Calculated properties

formula	symmetry	case	functional	Bader charge of Ge (ground state) [e]	change in the Bader charge of Ge (from the perfect crystal) [e]
diamond-cubic Ge	Fd3̄m	F–O defect pair (Fᵢ–Oᵢ), at the measured lattice, charge -1, atom: Ge with 1 O at 1.79 Å, 1 F at 2.13 Å and 3 Ge at 2.42 to 2.48 Å, 1.8 Å from the defect	DFT (r2SCAN)	0.84	0.84